gas-phase reaction MoOCl4 + Si(NH2)(OSiH3)3 → MoO(NH2)Cl3 + SiCl(OSiH3)3, second reactant: a molecular model of an amino group on oxide; surface modeled: silicon oxynitride
functional: ωB97X-D3(BJ)
R_Mo–Cl (reacting bond in reactant 1): 2.27 Å
Mayer bond order of the reacting Mo-Cl bond in the first reactant: 1.09
Hirshfeld charge q_Mo in reactant 1: 0.82 e
Si–N interatomic distance for the bond undergoing reaction in the second reactant: 1.70 Å
MBO(Si–N) for the reacting bond in the second reactant: 1.31
net atomic charge of the reacting Si in reactant 2 by Hirshfeld partitioning: 0.58 e